| Crystal | Case | Method | Remark | Result |
|---|---|---|---|---|
| the reaction COOH* → CO2* + H* on Si-terminated NbSi2(10-12) | - | rev-vdW-DF2 | - | O–H distance in the transition state, breaking bond 1.46 Å; ν‡ (magnitude of the imaginary frequency, fixed slab) 1133 cm⁻¹; transition-state net Bader charge of the adsorbate -1.38 e; ZPE correction to E$_a$,fwd -0.20 eV |
| Cl interstitial in amorphous In-Ga-Zn-O (In:Ga:Zn = 5:1:3) | mean over sites, E$_F$ = E$_c$, versus ½Cl$_2$ | HSE06 (relaxed in HSE06) | a learned potential made the glass; not checked against measurements | E$_{form}$, charge state -1 -0.39 eV |